DFT results

At the r2SCAN level, the recoil ejection of O from the surface of restructured clean monoclinic HfO2(001) slab (O knocked outward at 0° to the surface normal, starting 1.59 Å below the highest atom, 3 O-Hf bonds to the substrate, 1.06 nm² supercell at 0 K) (remark: not checked against measurements) shows a vertical dissociation energy for removing a neutral oxygen atom at fixed geometry of 9.86 eV.
At the r2SCAN level, the recoil ejection of SiBr3(SiH) from the surface of initially clean asymmetric-dimer Si(100)-p(2×2) with HBr added to a coverage of 6.8 × 10¹⁴ cm⁻² (center-of-mass impulse on SiBr3(SiH) along the outward normal, with its Si atom 3.10 Å below the highest atom and 2 Si-Si bonds to the substrate, cell area 1.18 nm², T = 0 K) (remark: this method missed its lab check on differences between elements' cohesive energies) shows an energy to remove a neutral SiBr3(SiH) fragment to infinity without any relaxation of 4.46 eV.
According to r2SCAN+rVV10 on r2SCAN geometries, the recoil ejection of MoCl3 from the surface of one-layer MoS2 bearing 2.9 added Cl atoms per nm² (whole MoCl3 group kicked along the outward surface normal, 2 Mo–S bonds to the surface, group's Mo atom 2.06 Å below the topmost atom, 1.40 nm² cell, 0 K) (remark: not checked against measurements) has an energy to remove a neutral MoCl3 fragment to infinity without any relaxation of 4.03 eV.
At the RPBE on r2SCAN geometries level, the recoil ejection of MoCl from the surface of (110) surface of molybdenum, initially bare, with 1.2 chlorine atoms added per square nanometer (kick along the outward normal to the group MoCl as a whole with ligands that it shared with its neighbours, which has 10 Mo-Mo and 2 Cl-Mo bonds to the surface and whose Mo lies 1.92 Å below the highest atom, 0.84 nm² cell at 0 K) (remark: the same calculation in r2SCAN missed its lab check on differences between elements' cohesive energies) shows an energy to remove a neutral MoCl fragment to infinity without any relaxation of 7.45 eV.
According to r2SCAN+rVV10 on r2SCAN geometries, the recoil ejection of RuCl from the surface of initially bare Ru(0001), then modified (added Cl: 4.0 per nm²) (kick along the outward normal to the group fragment of 1 Ru and 1 Cl as a whole with ligands that it shared with its neighbours, which has 9 Ru-Ru and 2 Cl-Ru bonds to the surface and whose Ru lies 1.95 Å below the highest atom, 0.76 nm² cell at 0 K) (remark: the same calculation in r2SCAN missed its lab check on differences between elements' cohesive energies) has a frozen-atom removal energy (to take neutral fragment of 1 Ru and 1 Cl far away with every atom frozen) of 9.34 eV.
According to PBEsol on r2SCAN geometries, the recoil ejection of TiCl from the surface of clean TiN(100) surface after addition of 1.4 Cl/nm² (whole TiCl group kicked along the outward surface normal, 5 Ti–N bonds to the surface, group's Ti atom 2.35 Å below the topmost atom, 0.71 nm² cell, 0 K) (remark: not checked against measurements) has an energy to remove a neutral TiCl fragment to infinity without any relaxation of 9.40 eV.
At the PBEsol on r2SCAN geometries level, the recoil ejection of Ge from the surface of bare Si0.5Ge0.5(100), with buckled dimers (p(2×2)) (kick along the outward normal to the Ge atom, which has 3 Ge-Ge and 1 Ge-Si bonds to the surface and lies 1.50 Å below the highest atom, 1.22 nm² cell at 0 K) (remark: not checked against measurements) shows a vertical dissociation energy for removing a neutral germanium atom at fixed geometry of 6.86 eV.
According to RPBE on r2SCAN geometries, the recoil ejection of Al from the surface of (111) surface of aluminum, initially bare, with 14.5 oxygen atoms added per square nanometer (kick along the outward normal to Al, 9 Al-Al and 3 Al-O bonds to the surface, 0.72 Å below the highest atom, 0.83 nm² cell at 0 K) (remark: the same calculation in r2SCAN missed its lab check on differences between elements' cohesive energies) has a vertical dissociation energy for removing a neutral aluminum atom at fixed geometry of 6.62 eV.
At the r2SCAN+rVV10 on r2SCAN geometries level, the recoil ejection of Si(CH3)3 from the surface of low-cristobalite SiO2(101) functionalized with 2.4 Me3SiO and 2.4 OH per square nanometre (whole Si(CH3)3 group kicked along the outward surface normal, 1 Si–O bond to the surface, group's Si atom 2.25 Å below the topmost atom, 1.63 nm² cell, 0 K) (remark: not checked against measurements) shows an energy to remove a neutral Si(CH3)3 fragment to infinity without any relaxation of 6.34 eV.
According to r2SCAN+rVV10 on r2SCAN geometries, the recoil ejection of Cl from the surface of initially bare Cu(110), then modified (added Cl: 8.4 per nm²) (kick along the outward normal to the Cl atom, which has 3 Cl-Cu bonds to the surface and lies 0.41 Å below the highest atom, 0.72 nm² cell at 0 K) (remark: the same calculation in r2SCAN missed its lab check on differences between elements' cohesive energies) has a vertical dissociation energy for removing a neutral chlorine atom at fixed geometry of 3.39 eV.
At the HSE06 on r2SCAN geometries level, the recoil ejection of SiF from the surface of rearranged form of amorphous Si3N4 with NH2 and NH, then modified (added HF: 0.9 per nm²) (kick along the outward normal to the group SiF as a whole, which has 3 Si-N bonds to the surface and whose Si lies 2.60 Å below the highest atom, 1.16 nm² cell at 0 K) (remark: not checked against measurements; a learned potential made the glass) shows an energy to remove a neutral SiF fragment to infinity without any relaxation of 12.82 eV.